Calculated properties

## free-standing Hf₀.₅Zr₀.₅O₂ slab (parent phase: polar orthorhombic Pca21, orientation: (011), cation layers: 5), polar axis c, Hf and Zr in alternate planes, bare
HSE06 on r2SCAN+rVV10 geometries results
remark: this method missed its lab check; it may have no barrier to the lower form; only metastable; the k-mesh can miss a band edge
bulk-referenced IP on the positive side of the polarization: 6.25 eV
depth of the bulk valence band maximum below the vacuum level of the negative polar face: 7.79 eV

## amorphous SiO₂ with a surface OH density of 4.1 nm⁻², band of the antisymmetric C-H stretch of CH3 bonded to C (6 modes per cell) at the reacting site after the step O-H* + Hf(NEtMe)4 → O-Hf(NEtMe)3* + HNEtMe, 1.5 nm² cell
rev-vdW-DF2 results
remark: not checked against measurements; one small patch, and a learned potential made the glass; the product may have lower forms
surface-normal component of the infrared intensity per cell: 38 km/mol